Simulation summary

Crystal & System & Theory & Remark & Free-surface segregation energy from a substitutional site in bulk CoSi (negative if bound) (solute on the TaN fracture surface) [eV] \\
\hline
Cu in place of Si at the CoSi(001) (B20)/TaN(0001) (WC-type, Ta-terminated) coincidence interface & one solute per 1.54 nm² of interface, lattice-matched at 8:21 surface cells with a 0° twist, mismatch strain of -0.5% and -1.5% taken up by TaN & r²SCAN & not checked against measurements; an idealized interface, with no sites tried inside the TaN; r2SCAN probably overstates its magnetism; the host has moments that may be an artifact; the interface was relaxed in a higher electronic state; the conductor would break within itself first & 0.46 \\